{"compound": "Pt₄Pd₃Al", "space_group": "C2/m, monoclinic", "system": "Al-site Ga, 1/4 substitution", "method": "MS0", "density of states within about 0.4 eV of the Fermi level [states/eV per atom]": 0.897}
{"compound": "ZrTaV4", "space_group": "F-43m", "system": "neutral V-on-Ta antisite, 24-atom cell", "method": "r2SCAN-L", "density of states within about 0.4 eV of the Fermi level [states/eV per atom]": 1.772}
{"compound": "NpB₁₂ (001) surface", "space_group": "Fm3̄m, cubic", "system": "t_film = 7.4 Å", "method": "v2-sregTM", "density of states within about 0.2 eV of the Fermi level [states/eV per atom]": 0.279, "spin polarisation near the Fermi level [%]": -27.73, "largest spin moment on one atom [μB]": 2.782}
{"compound": "Ca₃Mg₂In₂ (001) surface", "space_group": "Immm, orthorhombic", "system": "t_film = 10.5 Å", "method": "DFT-PBEsol", "work function [eV]": 2.60}